Task: estimate the r²SCAN result for ferroelectric LiTaO3 in R3c.
Answer: electron self-trapping energy 0.17 eV and depth of the self-trapped electron's level 0.90 eV

Task: estimate the r2SCAN+rVV10 result for TaO₂I in Cmcm, no. 63 (remark: no self-trapped carrier was found).
Answer: electron self-trapping energy 0.00 eV

Task: estimate the r²SCAN result for KVO₂(OH)₂ in P2₁2₁2₁, no. 19.
Answer: electron self-trapping energy 1.61 eV, depth of the self-trapped electron's level 3.53 eV and depth of the level of an electron self-trapped on V 3.53 eV

Task: estimate the r²SCAN result for CsGa4O(OH)3F8 in Cm (remark: no self-trapped carrier was found).
Answer: electron self-trapping energy 0.00 eV

Q: What does r²SCAN give for NaAg3Ge2O6 in P1 (remark: no self-trapped carrier was found)?
A: The electron self-trapping energy is 0.00 eV.

Q: What does r²SCAN give for Al₂WO₆ in P4₂/mnm, no. 136?
A: The electron self-trapping energy is 0.27 eV and the depth of the self-trapped electron's level is 1.15 eV.

Q: What does r²SCAN give for Y2Si2O7 in Pnma?
A: The electron self-trapping energy is 0.39 eV, the depth of the self-trapped electron's level is 2.67 eV and the depth of the level of an electron self-trapped on Y is 2.67 eV.

Q: What does r²SCAN give for K₂WO₄ in C2/m, no. 12?
A: The electron self-trapping energy is 0.99 eV, the depth of the self-trapped electron's level is 2.56 eV and the depth of the level of an electron self-trapped on W is 2.56 eV.

Q: What does r²SCAN give for BiSbF₇ in P1, no. 1?
A: The electron self-trapping energy is 1.66 eV, the depth of the self-trapped electron's level is 3.43 eV and the self-trapping energy of an electron on a metal or metalloid is 1.66 eV.

Task: estimate the r²SCAN result for NaAgAu₂Ti₂O₆ in Cmcm, no. 63 (remark: no self-trapped carrier was found).
Answer: electron self-trapping energy 0.00 eV

Q: What does r²SCAN give for Bi₇Ge₆SbO₂₄ in R3, no. 146?
A: The electron self-trapping energy is 0.50 eV and the depth of the self-trapped electron's level is 2.45 eV.

Q: What does r²SCAN give for TaSb3O10 in P1 (remark: no self-trapped carrier was found)?
A: The electron self-trapping energy is 0.00 eV.